Simulation summary

[ωB97M(2)//PBE0-D3(BJ)] gas-phase reaction C2H4 → C2H2 + H2 (remark: not checked against measurements): reaction enthalpy at 298 K = 180.5 kJ/mol
[r2SCAN+rVV10] bare amorphous InGaZnO4, surface O atom (bonded to Ga, Zn and In; 2.6 Å below the adsorbate-free surface's top heavy atom) beside intact adsorbed RuCp2, coverage 0.86 per nm² (remark: one small patch, and a learned potential made the glass; a bond of the surface opens): internuclear distance of the oxygen-gallium bond = 1.88 Å, internuclear distance of the oxygen-zinc bond = 2.03 Å, internuclear distance of the oxygen-indium bond = 2.04 Å
[r2SCAN+rVV10//rev-vdW-DF2] dissociation of adsorbed N2O into adsorbed N2 and O on Rh(111) (remark: the same calculation in rev-vdW-DF2 missed its lab check; the slab's lower magnetic state isn't used): activation energy from the adsorbed reactant = 0.24 eV, E_TS − E(gas-phase reactant) = -0.55 eV
[optB88-vdW//rev-vdW-DF2] the reaction AlH(CH3)2* → AlH(CH3)* + CH3* on Al-terminated θ-CuAl2(001) precovered with 6.8 CH3 per nm², 1.46 nm² cell (remark: the same calculation in rev-vdW-DF2 missed its lab check on clean surfaces' barriers; the saddle has no imaginary mode on a rigid slab; the surface itself rearranges; the layer rearranges into a higher form than its reference, and a lower one may exist): E_TS − E(gas-phase reactant) = -0.21 eV, TS energy shift, covered minus clean surface, gas-referenced = 1.13 eV